DFT results

Calculations on a defect pair of a Mn-for-Ga substitution and a Ca-for-Ga substitution (Mn_Ga–Ca_Ga) in GaN (charge +1, spin 1, about Cs symmetry, nucleus: Ca with 4 N at 2.21 to 2.29 Å, part of the defect, 3.18 Å from the atom with the most spin) with HSE06 (remark: the isotropic part lacks core polarization) yield a smallest-magnitude principal value of the ⁴³Ca hyperfine tensor of -1.42 MHz, a middle principal ⁴³Ca hyperfine interaction constant by absolute value of -1.64 MHz and a largest principal ⁴³Ca hyperfine interaction constant by absolute value of -1.98 MHz.
With HSE06, we obtain for Ca on Zr's site next to a vacancy of O in monoclinic ZrO2 in P21/c (charge -1, spin 1/2, on the O site with 3 Zr at a mean 2.09 Å, about C1 symmetry, nucleus: Ca with 6 O at 2.19 to 2.36 Å, part of the defect, 4.06 Å from the atom with the most spin) (remark: the isotropic part lacks core polarization) a smallest-magnitude principal value of the ⁴³Ca hyperfine tensor of -13.7 MHz, a middle principal ⁴³Ca hyperfine interaction constant by absolute value of -14.0 MHz and a largest principal ⁴³Ca hyperfine interaction constant by absolute value of -19.3 MHz.
With HSE06, we obtain for a defect pair of a Li-for-Al substitution and a Ca-for-Al substitution (Li_Al–Ca_Al) in AlN (charge -2, spin 1/2, about Cs symmetry, nucleus: Ca with 5 N at 2.16 to 2.78 Å, part of the defect, 2.16 Å from the atom with the most spin) (remark: the isotropic part lacks core polarization) a smallest-magnitude principal value of the ⁴³Ca hyperfine tensor of -14.9 MHz, a middle principal ⁴³Ca hyperfine interaction constant by absolute value of -15.0 MHz and a largest principal ⁴³Ca hyperfine interaction constant by absolute value of -36.8 MHz.